Simulation summary

formula & case & theory & remark & average ΔE of reaction over the coverage range from zero to the present coverage [eV] \\
\hline
TiN(100) slab, initially bare, with Br surface coverage of 5.6 atoms per square nanometre & reaction HBr(g) → Br(surface) + 1/2 H2(g), surface area of 0.71 nm² per cell & r2SCAN+rVV10 & not checked against measurements & -1.75 \\